DFT-PBE run on 21R-SiC finished: energy relative to the P63mc phase = 0.06 meV atom⁻¹
DFT-PBEsol run on NiAs-type MgS (space group P63/mmc, no. 194) finished: energy relative to the P63mc phase = -47.55 meV atom⁻¹
WC run on wurtzite ZnS (space group P63mc), started as wurtzite finished: energy relative to the P63mc phase = 2.03 meV atom⁻¹